formula; case; method; remark; adsorption energy, defined as E(adsorbate/surface) − E(surface) − E(free adsorbate) [eV]
BF3 adsorbed on Ir(111), with a quarter layer of O in fcc hollows (2×2); coverage 0.98 per nm², intact; r²SCAN+rVV10; "not checked against measurements; a bond of the surface opens"; -0.51